triclinic Hf₂Zr₂RuRh₃ [P1] by AM05 (remark: doubtful: it includes the strain energy of another functional's geometry) → ΔHf -0.75 eV per atom
tetragonal PbBeSTe [I-4m2] by r²SCAN → ΔHf -0.19 eV per atom
Li2HgSiSSe3 [Cm], Cm order with 50% unlike pairs by HSE06 → ΔHf -0.86 eV per atom
Cr2Co [Fd-3m] by OFR2 → ΔHf 0.31 eV per atom
rhombohedral La₄Zn₂In [R-3m] by AM05 (remark: doubtful: it includes the strain energy of another functional's geometry) → ΔHf -0.22 eV per atom
BaSr4Y4 [I4/mmm] by PET-OMat-S (machine-learned potential) → ΔHf 0.26 eV per atom
orthorhombic MgCdHgTe₃ [C222₁] by SG4 → ΔHf -0.39 eV per atom
tetragonal NbZrTi₂O₈ [P422] by PBEsol → ΔHf -3.07 eV per atom
monoclinic V₅Pt₇ [C2/m] by PBEsol → ΔHf -0.56 eV per atom
rhombohedral ScGe₃S₆H₃ [R3m] by LDA (remark: doubtful: it includes the strain energy of another functional's geometry) → ΔHf -0.26 eV per atom
rhombohedral NbV₂C₂ [R-3m] by r²SCAN → ΔHf -0.62 eV per atom
RbLi2InF6 [R-3] by HSE06 → ΔHf -2.89 eV per atom
orthorhombic In₅Sb₃S₃ [Pmm2] by WC (remark: doubtful: it includes the strain energy of another functional's geometry) → ΔHf -0.24 eV per atom
tetragonal BaZnBiSb [I4/mmm] by LDA → ΔHf -0.62 eV per atom
cubic MnNi₁₅ [Pm-3m] by PBEsol → ΔHf 0.08 eV per atom
rhombohedral BiSnPS₆ [R3] by LAK (remark: doubtful: it includes the strain energy of another functional's geometry) → ΔHf -0.18 eV per atom
Mg3Pb3Se2Te4 [P3m1] by LDA (remark: doubtful: it includes the strain energy of another functional's geometry) → ΔHf -0.56 eV per atom
HfTi2Se6 [C2/m] by MS2 (remark: doubtful: it includes the strain energy of another functional's geometry) → ΔHf -0.97 eV per atom
monoclinic Zn₂Ta₃O₈ [C2/m] by LDA → ΔHf -2.53 eV per atom
rhombohedral SnSe₂ [R-3m] by rev-vdW-DF2 → ΔHf -0.33 eV per atom [experimental value: SnSe2 (P-3m1): formation enthalpy = -124.7 kJ/mol (298 K)]
VNi7 [Fm-3m] by vdW-DF-cx (remark: doubtful: it includes the strain energy of another functional's geometry) → ΔHf -0.09 eV per atom
MgCdHg2Te4 [I-4m2] by HSE06 (remark: doubtful: it includes the strain energy of another functional's geometry) → ΔHf -0.35 eV per atom
YNi2Zn [Pmma] by HSE06 (remark: doubtful: it includes the strain energy of another functional's geometry) → ΔHf -0.40 eV per atom
monoclinic InGaO₃ [C2/c] by SCAN+rVV10 (remark: doubtful: it includes the strain energy of another functional's geometry) → ΔHf -2.02 eV per atom